DFT results

formula  system  theory  remark  nearest-neighbour Si_ads–Mo_surf distance [Å]  Si–H bond length in the adsorbate [Å]
SiH on the (110) surface of molybdenum precovered with 10.7 oxygen atoms per nm²  simulation cell of 1.12 nm² in the surface plane  rev-vdW-DF2  the layer has a lower arrangement that the search missed  2.48  1.50